When C diffusion along the coincidence interface of Mo(110) with Si-terminated 3C-SiC(111) (domain-matched at 6:5 surface unit cells, 19.5° twist, SiC carrying strains of 2.3% and 0.2%) is calculated with DFT-r2SCAN (remark: this method missed its lab check; an idealized interface), the energy of substitutional C relative to the lowest-energy C configuration there is 0.97 eV and the ΔE(C_i) relative to the most stable C state there is 0.00 eV.